Pbcn HfO2 (001) slab in vacuum (6 cation layers), indices in the a, b, c = 4.9, 5.7, 5.2 Å setting, adsorbate-free / r2SCAN+rVV10 (remark: not checked against measurements; the k-mesh can miss a band edge) / E_vac − E_CBM(bulk) averaged over both faces 2.30 eV
intrinsic stacking fault (ISF) on (111) in random fcc Au0.917Pt0.083, no solute enrichment or depletion / RPBE on r2SCAN geometries (remark: the same calculation in r2SCAN missed its lab check) / stacking fault energy (SFE) 42.3 mJ/m²
pristine W(110) surface, reaction SiH3* → SiH2* + H* (further dissociation; following SiH4 → SiH3* + H*; the grafted Si is bonded to three W of the surface), A = 1.13 nm² per surface cell / r2SCAN+rVV10 (remark: not checked against measurements) / activation barrier 0.04 eV / energy barrier of the reverse step 0.47 eV
wurtzite AlN (P63mc), Ca on Al's site, net spin 2 μB at charge +1 and 1 μB at charge 0 / HISS (remark: such values missed their lab check) / vertical emission energy for radiative electron capture at charge state +1 4.78 eV / E_abs for electron photoemission to the conduction band from q = 0 (vertical) 6.61 eV / vertical optical transition energy for hole ionization at q = +1 1.83 eV